Simulation summary

r²SCAN run on Al10Cu2MoW3 in P4/mmm, no. 123, under biaxial strain of +1% in the (001) plane finished: strain-induced change in total energy = 3.375 meV/atom, average in-plane normal stress (+ tensile, − compressive) = 3.742 GPa
r²SCAN run on rhombohedral GaLaO3, sheared by +3.6% between the [0001] and [1-100] axes finished: strain-induced change in total energy = 4.029 meV/atom, shear stress σ_s = 3.038 GPa
PET-OMat-S (machine-learned potential) run on Cu2LaSrGe12 in I4/mmm, no. 139, under biaxial strain of +1% in the (100) plane finished: strain-induced change in total energy = 0.398 meV/atom, average in-plane normal stress (+ tensile, − compressive) = 0.324 GPa
r²SCAN run on BaNiF6 in R-3m, +4.5% biaxial strain in the (0001) plane finished: strain-induced change in total energy = 14.08 meV/atom, average in-plane normal stress (+ tensile, − compressive) = 3.722 GPa
HSE12 run on Pd2AuAgSn4 in P-3m1, +1.5% uniaxial strain along [0001] (remark: doubtful) finished: strain-induced change in total energy = 1.745 meV/atom
EAM (force field) run on AlCuZr in Imma, no. 74, uniaxial strain ∥ [010]: +3% finished: strain-induced change in total energy = 3.513 meV/atom, axial stress under uniaxial loading (tensile positive) = 2.256 GPa
PET-OMAD-S (machine-learned potential) run on ScPd2Ga4 in R-3m, -2% uniaxial strain along [11-20] finished: strain-induced change in total energy = 1.971 meV/atom, axial stress under uniaxial loading (tensile positive) = -1.814 GPa
PET-MAD-S 1.6 (machine-learned potential) run on Si4GeSn3 in P3m1, -1.6% biaxial strain in the (0001) plane finished: strain-induced change in total energy = 5.661 meV/atom, average in-plane normal stress (+ tensile, − compressive) = -2.249 GPa
MS1 run on Al12Pt3Co in P4/mmm, no. 123, under biaxial strain of -2.25% in the (001) plane (remark: doubtful) finished: strain-induced change in total energy = 13.72 meV/atom
r²SCAN run on Pb3Mg3SSe5 in P3m1, +4.5% shear strain between [0001] and [1-100] finished: strain-induced change in total energy = 6.428 meV/atom, shear stress σ_s = 1.889 GPa
HSE06+D3 run on InSe in C2/m, no. 12, under biaxial strain of -1.5% in the (100) plane finished: strain-induced change in total energy = 1.891 meV/atom, average in-plane normal stress (+ tensile, − compressive) = -0.720 GPa
SevenNet-l3i5 (machine-learned potential) run on Li2AuSb in F-43m, +0.75% uniaxial strain along [110] finished: strain-induced change in total energy = 0.042 meV/atom, axial stress under uniaxial loading (tensile positive) = 0.099 GPa